The etch step *Zn + *OH + HF(g) + H2O(g) → *Zn-F + H2O(g) + H2O(g) (HF turning OH into H2O, with H2O as the proton's relay, with its F going to Zn) on a-InGaZnO4 surface, OH coverage 6.9 nm⁻² (lateral cell area of 1.16 nm²) was studied in rev-vdW-DF2//r²SCAN+rVV10 (remark: not checked against measurements; a better way to the gas may need less; one patch of a glass that a learned potential made; the surface is metastable, as it has a lower form), where its ΔE_des for both gaseous products equals 2.22 eV.

Within HSE06-D3(BJ)//r²SCAN+rVV10, the etch step (*O)SiF3 + HF(g) + HF(g) → *OH + HF(g) + SiF4(g) (HF breaking the last Si-O back bond, with a second HF as the proton's relay; once the site has reacted with 2 HF) on a-SiO2 surface, OH coverage 4.1 nm⁻² (starting geometry around one Si atom: Si-F bonds of 1.56, 1.57 and 1.57 Å, Si-O bond of 1.60 Å, in a cell of 1.45 nm²) (remark: not checked against measurements; a better way to the gas may need less; one patch of a glass that a learned potential made; one site of one small amorphous model; the surface is metastable, as it has a lower form) is found to have a ΔE_des for both gaseous products of 0.78 eV.